Calculated properties

At the B3LYP-D4/C-PCM with 12 explicit outer waters level, aqueous [La(OH)4(H2O)3]⁻ (capped trigonal prismatic, singlet) shows a d_avg(La–OH) of 2.488 angstrom, a mean La–O(water) bond distance of 2.757 angstrom, a number of hydrogen bonds donated to outer-sphere water molecules of 9 and a number of H-bonds accepted from outer-shell waters of 11.
At the B3LYP-D4/C-PCM with 12 explicit outer waters level, [La(OH)4(H2O)2]⁻(aq) (octahedral coordination, spin singlet) shows a d_avg(La–OH) of 2.468 angstrom, a mean La–O(water) bond distance of 2.700 angstrom, a number of hydrogen bonds donated to outer-sphere water molecules of 8 and a number of H-bonds accepted from outer-shell waters of 8.